compound & symmetry & system & theory & remark & γ$_{surf}$ [J/m^2] & lab value \\
\hline
(001) MoPt2-type Pt$_{2}$V surface & - & 8.4 Å slab & PET-OMat-S (machine-learned potential) & - & 2.04 & - \\
(11$\bar{2}$0) Al$_{2}$PAs surface & R$\bar{3}$m, #166 & 9.1 Å slab & DFT-r2SCAN & doubtful: it includes the strain energy of another functional's geometry & 0.89 & - \\
(11$\bar{2}$0) Si$_{2}$CGe surface & R3m, #160 & 6.7 Å slab & CHGNet 0.3.0 (machine-learned potential) & - & 0.65 & - \\
(11$\bar{2}$0) ZnMgSSe surface & R3m, #160 & 10.0 Å slab & DFT-r2SCAN & doubtful: it includes the strain energy of another functional's geometry & 0.50 & - \\
CoNiAs2 & P-3m1 & (11-20) surface, 7.2 Å film & DFT-PBE & - & 0.98 & - \\
(010) SnSiO$_{4}$ surface & P2$_{1}$2$_{1}$2, #18 & 9.8 Å slab & DFT-PBEsol & - & 1.08 & - \\
(001) NbYO$_{4}$ surface & P2/c, #13 & 5.3 Å slab & DFT-PBEsol & - & 0.94 & - \\
(101) Ga$_{2}$NiSe$_{4}$ surface & I$\bar{4}$2m, #121 & 9.8 Å slab & PET-OMat-S (machine-learned potential) & - & 0.40 & - \\
(110) Ru$_{2}$NbTa surface & P4/mmm, #123 & 8.7 Å slab & DFT-PBE & - & 2.36 & - \\
stishovite (SiO$_{2}$) & - & (110) surface plane, 12.0 Å slab & non-SCC DFTB (tight binding) & - & 0.66 & SiO2 (phase not stated): mean surface energy = 0.287 J/m² \\
(100) Al$_{2}$CuPt surface & P2$_{1}$, #4 & 9.5 Å slab & DFT-PBEsol & - & 1.86 & - \\
(10$\bar{1}$0) L11 CuNi surface & - & 5.0 Å slab & DFT-PBEsol & - & 2.35 & - \\